Calculated properties

Task: estimate the HSE06@PBE result for neutral V_Hf (site 2 of 2) in trigonal Zr2Hf3S10 (P-3m1, #164) (45-atom host supercell).
Answer: calculated widest gap near the Fermi level 1.560 eV and calculated gap between filled and empty levels 1.560 eV